With PBE+D3(BJ), we obtain for the (11-20) surface of hexagonal La2O2S in P-3m1 (8.0 Å film) (remark: doubtful: it includes the strain energy of another functional's geometry) a surface formation energy of 1.15 J/m^2. With DFT (r2SCAN), we obtain for monoclinic ordered BSi6.5Sn7.5 in Cm (dopants close together) a lattice parameter a of 7.263 angstrom, a b of 12.58 angstrom, a c lattice constant of 17.12 angstrom and a shortest B–B distance of 3.967 angstrom. Calculations on a neutral vacant Si site (VSi) (next to 2 C) in tetragonal Si3C in P-4m2 (32 atoms per supercell) with BLYP yield a density of electronic states g(E) within roughly 0.4 eV on either side of the Fermi level of 0.200 states/eV per atom. With rev-vdW-DF2, we obtain for a (100) thin film of TiMoSi2 (thickness t ≈ 8 Å (ordered-cell indices), Hf substitution at the outermost Ti sites) a density of electronic states g(E) within roughly 0.2 eV on either side of the Fermi level of 0.613 states/eV per atom. With r2SCAN+rVV10+SOC, we obtain for Ge at the Bi position (GeBi) (site 2 of 3) in rhombohedral Bi3SbTe6 in R3m (substitution level 1/12) (remark: doubtful: it includes the strain energy of another functional's geometry) a substitutional energy of 0.55 eV. With PBE+D3(BJ), we obtain for hexagonal Ti3Mo2WSe12 in P-62m a volume of 20.3 Å³ per atom. Calculations on a two-dimensional (2D) nanosheet of 2H graphite (C) (3-layer) with DFT (LDA) (remark: doubtful) yield a cleavage energy of 0.18 J/m^2. Calculations on the (10-10) surface of TaN in P-62m (16.4 Å film) with AM05 yield a density of electronic states g(E) within roughly 0.2 eV on either side of the Fermi level of 0.236 states/eV per atom.